Computed values

Compound  Symmetry  System  Functional  Remark  Substitution energy E_sub [eV]
orthorhombic NaC  Immm, #71  Li_{Na}, 1 in every 16 substituted  AM05  doubtful: it includes the strain energy of another functional's geometry  -0.18